Simulation summary

| Compound | Space group | System | Functional | Remark | Result |
|---|---|---|---|---|---|
| bare Co(0001) vs. methylated a-SiO2 as a SiOCH model (2.8 nm⁻² Si-CH3, 1.4 nm⁻² OH) | - | initial uptake of bis(ethylcyclopentadienyl)ruthenium after the inhibitor aniline (100 Pa; a full layer wherever it stays), under 10 Pa of precursor | transition-state theory on rev-vdW-DF2//r2SCAN+rVV10 (no better than guessing on published processes) | this method missed its lab check on sticking probabilities; first steps on ideal surfaces, not a film's selectivity; one patch of a glass that a learned potential made; the limits are for a further step that takes 1 s or no time; the slab may have a lower form; this approach missed its lab check on selectivity; uptake on Co(0001) may be too high; uptake on SiOCH is rough | lower limit of log10 of the uptake-rate ratio Co(0001)/SiOCH at 150 °C 12.8; upper estimate of log10 of the uptake rate on Co(0001) relative to SiOCH at 150 °C 15.7 |
| bare Ru(0001) surface | - | surface Ru atom (bonded to 9 Ru, and to O and C of the adsorbate; level with the adsorbate-free surface's top heavy atom; one of 2 alike) beside the adsorbed product of the step Ru(dmbd)(CO)3 → Ru(dmbd)(CO)2* + CO* (dmbd = 2,3-dimethylbutadiene), adsorbed at an areal density of 0.99/nm² | r2SCAN on r2SCAN+rVV10 geometries | the product may have lower forms | Bader effective charge of ruthenium in the ground state 0.18 e; Bader charge on Ru in the core-hole state, including the charge of the hole -0.11 e |
| CH2NH* → CH2N* + H* on Al/Ni-terminated NiAl(110) | - | - | RPBE//rev-vdW-DF2 | - | intrinsic activation energy of the surface step, from the adsorbed reactant 1.07 eV; transition-state energy relative to the gas-phase reactant 0.71 eV |
| TiN(111) covered by 2/3 ML O + 1/3 ML OH, both on the N sites that continue the bulk lattice | - | C atom (in C7H18NSi, which has no bond to the surface; bonded to 3 H and Si; C-Si 1.87 Å) of reacted trimethyl(pyrrolidino)silane (turned into C7H18NSi (with H from the slab, with no bond to the surface)), adsorbed at an areal density of 1.08/nm² | PBEsol ΔSCF on r2SCAN+rVV10 geometries | not checked against measurements; an idealized termination; other products may be lower; a charge-transfer final state, so the main line may lie higher | core-level C 1s binding-energy shift (relative to C bonded to 3 H and Si in gaseous SiMe3(NC4H8), after adding the adsorbate-free surface's work function) 0.08 eV |
| gaseous Ge(OH)(OtBu) | - | name: (tert-butoxo)(hydroxo)germanium | ωB97M-V//ωB97X-D3(BJ) | - | O 2p contribution to the orbital from which the electron is removed in vertical ionisation 42 %; Ge 4s contribution to the orbital from which the electron is removed in vertical ionisation 21 %; Ge 4p contribution to the orbital from which the electron is removed in vertical ionisation 17 %; C 2p contribution to the orbital from which the electron is removed in vertical ionisation 12 %; rms radius of the hole orbital for vertical ionization 2.0 Å |
| Y2CoGa8 | P4/mmm | geometry optimized at the r²SCAN level | LAK | - | average Fermi velocity 7.71 ×10⁵ m/s |
| CH3CN adsorbed on Si-terminated CoSi2(111) | - | - | rev-vdW-DF2 | - | shortest interfacial C–Si bond, adsorbate C to surface Si 1.98 Å; shortest interfacial C–Co bond, adsorbate C to surface Co 2.12 Å; shortest interfacial N–Si bond, adsorbate N to surface Si 1.74 Å; shortest interfacial N–Co bond, adsorbate N to surface Co 2.03 Å; r(C–H) within the adsorbate 1.10 Å; internal C-C bond length of the adsorbate 1.51 Å |
| pair of neutral P and Zn atoms in vacuum | - | lowest-energy electronic solution found, vs. two non-interacting atoms | scalar-relativistic MP2 | not checked against measurements | pair potential V(r) at r = 1.8 Å 1.603 eV; pair potential V(r) at r = 2 Å 0.360 eV; pair potential V(r) at r = 2.2 Å 0.051 eV |
| gas-phase dissociation Al(MeCp)Me2⁻ (rearranged) → Al(MeCp)Me + CH3⁻ | - | - | ωB97M-V//ωB97X-D3(BJ) | not checked against measurements; the ion is at best metastable | 0 K dissociation energy 3.16 eV |
| gas-phase reaction Al(C2H5)3 → AlH(C2H5)2 + C2H4 | - | - | optB88-vdW//PBE0-D3(BJ) | the same calculation in ωB97M-V missed its lab check | heat of reaction, ΔH, at 298 K 110.9 kJ mol⁻¹ |
| BOH* → OH* + B* on Mo(110) | - | - | rev-vdW-DF2 | - | breaking B-O bond distance at the TS 2.00 Å; absolute value of the transition-state imaginary frequency, frozen slab 403 1/cm; net charge on the adsorbate at the saddle point (Bader partitioning) -1.04 e; zero-point energy correction to the forward activation energy -0.04 eV |
| a-In–Ga–Zn–O with cation ratio In:Ga:Zn = 1:3:6 | - | Zn atom (with a share of the trapped electrons; neighbours O at 1.89 and 1.97 Å; nearest metal Ga at 2.37 Å; 2.52 Å from the defect) at an O vacancy holding one H (charge -1; as H on metal; the missing O was bonded to 2 Ga and 1 Zn; nearest metals Ga at 1.8 Å, Zn at 2.0 Å, Ga at 2.4 Å, Zn at 2.5 Å and Zn at 3.1 Å) | r2SCAN ΔSCF | not checked against measurements; a learned potential made the glass; it may ionize in a larger cell; metals trap two of the electrons, and in HSE06 such forms are almost never as stable as charge +1; without the cell's charged background, about 0.2 eV higher per unit of positive charge | Zn 2p XPS binding energy shift vs. the mean over Zn atoms in the defect-free film -0.14 eV |
| pristine anatase TiO2(101) | - | ordered monolayer of the thiol C12H26S (R-SH → RS* + H*, R = dodecyl, H* on a surface anion) | optB88-vdW on rev-vdW-DF2 geometries | not checked against measurements; a small difference, which magnifies errors; at one density or more, protons moved, so the layer isn't quite the equation's product | grafting energy per additional molecule between grafting densities of 2.58 and 3.45 nm⁻² (negative = favourable) -2.0 eV; grafting energy per additional molecule between grafting densities of 3.45 and 5.17 nm⁻² (negative = favourable) -2.1 eV |
| a-In–Ga–Zn–O with cation ratio In:Ga:Zn = 1:3:2 | - | interstitial H (charge 0; as H on metal; nearest metals Zn at 1.8 Å, Ga at 2.4 Å, Ga at 2.6 Å, Ga at 3.1 Å and Ga at 3.3 Å) | r²SCAN | not checked against measurements; a learned potential made the glass; this form is never the stable one in HSE06 | overall ESR hyperfine broadening from In, Ga and H nuclei (standard deviation σ) 19.5 mT; RMS field spread σB of the whole In, Ga and H EPR hyperfine pattern about its center of gravity (largest single-nucleus contribution excluded) 2.3 mT; participation ratio (PR) of the spin density as a fraction of a roughly 170-atom cell 0.028 |
| gaseous NbF5(OH2)⁺ | - | doublet, rearranged, cation of: aquapentafluoroniobium | ωB97X-D3(BJ) | - | shortest Nb–F distance 1.798 Å; Nb-O internuclear distance 4.311 Å |
| aqueous conversion of [Fe(C2H8N2)2(H2O)2]³⁺ (octahedral, doublet, ligand bound by 4 amine N) to [Fe(C2H8N2)(C2H9N2)(OH)(H2O)2]³⁺ (octahedral, sextet, ligand bound by 3 amine N, protonated at amine N) | - | balanced by liquid water; ligand, in any protonation state: ethylenediamine | ωB97M-V/SMD//B3LYP-D4 with 12 explicit outer waters and a learned potential's vibrations | not checked against measurements; unsure by about 10 kJ/mol | Gibbs energy change under standard-state conditions at 25 °C 23.0 kJ mol⁻¹ |
| zinc-blende AlAs | F-43m | C on As's site, charge -1, no free-carrier scattering | r2SCAN + T-matrix and Boltzmann transport | this method missed its lab check on dopants that give free carriers; the defect's scattering is probably a little low | κph (T = 300 K, n_def = 1 × 10¹⁷ cm⁻³) 100 W m⁻¹ K⁻¹; lattice thermal conductivity at 300 K for a defect concentration of 1 × 10¹⁸ cm⁻³ 98.4 W m⁻¹ K⁻¹; lattice thermal conductivity at 300 K for a defect concentration of 1 × 10¹⁹ cm⁻³ 84.4 W m⁻¹ K⁻¹; κ_latt(300 K) at a defect concentration of 1×10²⁰ cm⁻³ 47.2 W m⁻¹ K⁻¹; phonon thermal conductivity at 300 K and a defect density of 1 × 10²¹ cm⁻³ 18.1 W m⁻¹ K⁻¹ |
| OH-terminated amorphous Al2O3 (7.2 OH nm⁻²) | - | reaction MoCl5 → MoCl4* + Cl* at a full inhibitor layer of hexanethiol (bound by HexSH + OH* → C6H13S* + H2O; 4.5 per nm²), less one molecule per cell,, surface cell area 1.11 nm², p = 10 Pa | transition-state theory on r2SCAN+rVV10 | not checked against measurements; one patch of a glass that a learned potential made; the slab has a lower form; the top may be a constrained point on the way into the layer; with estimated vibrations | log10 of the first-order pre-exponential factor for reaction of the adsorbed species in s⁻¹ at 400 °C 10.3; log10 of the surface reaction rate constant relative to the adsorbed state, k in s⁻¹, T = 400 °C 3.2 |
| BaZnSn | P63/mmc | r2SCAN structure | r2SCAN + Boltzmann transport with a constant relaxation time | this method missed its lab check on Hall coefficients for a constant mean free path; the mean Hall coefficient's sign depends on the scattering that is assumed; so anisotropic that a polycrystal's value can lie far from the mean | ordinary low-field Hall coefficient RH for B ∥ a at 295 K (negative for electrons) 28.0 ×10⁻¹⁰ m³/C; 295 K low-field ordinary Hall coefficient (B along c, electrons negative, holes positive) 164 ×10⁻¹⁰ m³/C; low-field ordinary Hall constant at 295 K, averaged over field directions (positive if hole-like) 73.2 ×10⁻¹⁰ m³/C |
| coherent epitaxial Fe film on Ir(110) | - | - | rev-vdW-DF2 | the same calculation in r2SCAN+rVV10 missed its lab check on wetting | film growth energy per atom for ML 1 with unstrained bulk metal as the reference (negative sign = wetting) -0.50 eV; formation energy per atom of monolayer 2 relative to the unstrained bulk metal 0.33 eV; formation energy per atom of monolayer 3 relative to the unstrained bulk metal -0.02 eV; surface energy change Δγ at 1 ML, with the film metal referenced to its bulk -0.76 J m-2; Eb(1 ML) = (E_slab + N E_atom − EML/slab)/N 5.53 eV; burial energy per atom of the first monolayer, below the substrate's top layer 0.42 eV |
| HfO2:Lu (Pca2₁, 6.25% cation-site substitution, 1.56% of O sites vacant for charge balance) | - | zero stress, one Hf30Lu2O63 SQS supercell, coherent switching path through the t-phase | DFT-LDA | the same calculation in r2SCAN+rVV10 missed its lab check; the tetragonal structure is distorted; real films switch at far lower fields | intrinsic coercive field for forward switching, from the steepest slope of the energy path 17.3 MV/cm; backward intrinsic coercive field (maximum-slope estimate from the switching path) 13.9 MV/cm |
| W(110), with half a layer of O in threefold hollows (2×1) | - | etch step *W + *OH + HCl(g) → *W-Cl + H2O(g) (HCl turning OH into H2O; once the site has reacted with 1 HCl), periodic surface cell, 1.13 nm² in area | r2SCAN+rVV10 | not checked against measurements | E_ads of the reactant prior to reaction (more negative = stronger binding) -0.49 eV; reaction energy ΔE = E(separated products) − E(separated reactants) -0.12 eV; overall reaction energy at the most favorable site found, separated reactants to separated products -0.41 eV; reaction energy to the adsorbed products, referenced to the separated reactants, excluding desorption -0.86 eV |
| ZrSi2 | Cmcm | Zr on Si's site paired with one Si vacancy | RPBE | the same calculation in r2SCAN missed its lab check on diffusion in compounds | Em along c 1.90 eV; Q∥c (formation plus migration), stoichiometric crystal at 300 °C 5.84 eV |
| InP (F-43m) with Si on 3.12% of the In sites (6.1×10²⁰ cm⁻³) | - | periodic array of neutral dopants, at the undoped r2SCAN+rVV10 lattice, no spin-orbit coupling | TASK on r2SCAN geometries | not checked against measurements | doping-induced valence band edge shift (aligned at the host cores) -0.062 eV; spectral weight retained by the valence band edge 96 %; proportion of the VBM wavefunction residing on Si 0.3 %; doping-induced conduction band edge shift (aligned at the host cores) -0.162 eV; conduction-band-edge spectral weight after doping 87 %; fraction of the conduction band edge state on silicon 3.9 % |
| O vacancy close to the interface between SiO2 and the underlying Si3N4 | - | 4.1 Å from interface 2 in a-SiO2, coordinated by 2 Si | HISS | one site in one model; a metastable level in HSE06; not converged with the cell's size; the same calculation in HSE06 missed its lab check | ε(0/-1) − E_VBM, a-Si3N4 2.23 eV |
| Si(100)-(2×1), with one Cl on each dimer atom | - | surface Si atom (bonded to Cl and 3 Si; 1.9 Å below the adsorbate-free surface's top heavy atom; one of 2 alike) beside reacted GaEt3 (split into C4H10ClGa (with Cl from the slab, with no bond to the surface) and C2H5 (on Si)), coverage 0.85 per nm² | HSE06 ΔSCF on r2SCAN+rVV10 geometries | its lab check passed, but had no case like this; other products may be lower | Si 2p3/2 XPS peak position on a binding-energy scale zeroed at the adsorbate-free surface's vacuum level and calibrated with one measured line 105.95 eV; Si 2p3/2 chemical shift referenced to the substrate's own Si 2p3/2 line 0.88 eV |
| an isolated pair of neutral C and Te atoms | - | lowest electronic state found, the interaction energy over the bare nuclei's repulsion | scalar-relativistic r2SCAN | not checked against measurements | screening function at r = 0.45 Å 0.0910; screening function at r = 0.5 Å 0.0756; screening function at r = 0.6 Å 0.0519; screening function at r = 0.7 Å 0.0361; screening function at r = 0.8 Å 0.0257; screening function at r = 0.9 Å 0.0187 |
| a vacancy of Te beside a vacancy of Te in the same plane in free-standing monolayer 2H-MoTe2 | - | - | HSE | a charge is only barely stable; such values missed their lab check | (+1/0) thermodynamic transition level above the valence band edge 0.04 eV; (+1/0) thermodynamic transition level below the conduction band edge 1.53 eV; CTL (+1/0) w.r.t. vacuum -5.18 eV |
| Cu (copper) | Fm-3m | Mo impurity on the (100) surface, surface: vicinal (9 -1 1) (no reconstruction), step-edge direction: [011], terrace width: 11.4 Å, coverage: 1 Mo per 7.6 Å of step, reference: Mo substituted for top-layer Cu at mid-terrace | RPBE on rescaled PBEsol geometries | not checked against measurements; relaxed with another moment than this method's | relative energy of the solute on a step-edge Cu lattice site 0.17 eV; site energy for substitution of a top-layer Cu atom at the foot of the step -0.36 eV; energy of the adatom site at the step, with the extra Cu atom at its bulk chemical potential 0.59 eV; site energy of the solute adsorbed on the terrace, with a bulk reservoir for the extra copper atom 1.15 eV |
| aqueous-phase C4H4O6²⁻ | - | singlet, protonated at alcohol O ×2; ligand, in any protonation state: L-tartrate | B3LYP-D4/C-PCM with 12 explicit outer waters | - | ⟨nHB⟩ donated to outer-shell waters 0.0; mean count of accepted hydrogen bonds from outer-sphere water 9.3 |
| gaseous tris(cyclopentadienyl)scandium (ScCp3) | - | C atom (bonded to H, 2 C and Sc; one of 15 alike), free molecule | PBEsol ΔSCF on r2SCAN+rVV10 geometries | its lab check passed, but lacked some of these elements | vacuum-referenced C 1s core-level binding energy calibrated against one experimental peak 289.69 eV; EB(C 1s) − EB(C 1s of C bonded to 4 H in gas-phase CH4) -1.15 eV |
| the gas-phase ligand exchange Si(CH3)3(N(CH3)2) + Zn(C2H5)2 → Si(CH2CH3)(CH3)3 + Zn(N(CH3)2)(C2H5) | - | - | PBE0-D3(BJ)//ωB97X-D3(BJ) | not checked against measurements | reaction enthalpy ΔHr (298 K) 16.1 kJ mol⁻¹ |